- HgSe (Pnma), sheet, 2 layers: r2SCAN+rVV10 electron affinity (EA) 4.42 eV
- scandium gallium oxide ScGaO3 (P63/mmc), (10-10) surface, thickness t = 5.7 Å: PBEsol electron affinity (EA) 4.38 eV
- ReOF2, substitutional Bi impurity at the Re site in a sheet, site fraction 1/8: PBEsol (remark: doubtful) electron affinity (EA) 6.88 eV
- Hf3TiS2Se6 (C2), sheet, 2 layers: HSE06+D3 electron affinity (EA) 5.16 eV
- rubidium calcium fluoride(100) surface (P4/mbm), thickness t = 12.5 Å: PBEsol electron affinity (EA) 1.53 eV
- cesium strontium tin selenide Cs2SrSn2Se4 (C2/m), (010) surface, thickness t = 8.5 Å: r2SCAN (remark: doubtful: the cells may differ in a second way, such as a distortion that only some of them made, so their differences needn't come from the stated change) electron affinity (EA) 2.73 eV
- CdSnO3 (P21/m), (010) surface, 8.1 Å film: r2SCAN electron affinity (EA) 4.83 eV
- PoHgSe2 (C2/m), two-dimensional (2D) nanosheet, 3-layer-thick film: HSE06+D3 electron affinity (EA) 4.17 eV
- potassium gold chloride KAuCl2 (C2/m), (100) surface, thickness t = 8.1 Å: r2SCAN electron affinity (EA) 2.55 eV
- calcium nitride(100) surface (C2/m), thickness t = 12.1 Å: HSE06 electron affinity (EA) 1.75 eV
- Ca-Ag-Bi compound CaAgBi (P63mc), (10-10) surface, thickness t = 8.3 Å: HSE06 electron affinity (EA) 3.91 eV
- cadmium cobalt fluoride CdCo2F6 (P-31m), (11-20) surface, thickness t = 10.3 Å: r2SCAN electron affinity (EA) 4.29 eV